1. dissociation of adsorbed MoOCl3 into adsorbed MoCl3 and O on CH3-precovered Mo(110) (7.1 CH3 per nm²), 1.12 nm² cell: rev-vdW-DF2 (remark: the saddle has no imaginary mode on a rigid slab; the layer rearranges into a higher form than its reference, and a lower one may exist; further bonds break past the saddle) stretched Mo-O bond length in the TS geometry (bond breaking) 3.16 Å, Bader charge on the adsorbate in the transition state (net) -1.82 e, ΔE_ZPE‡ for the forward reaction 0.00 eV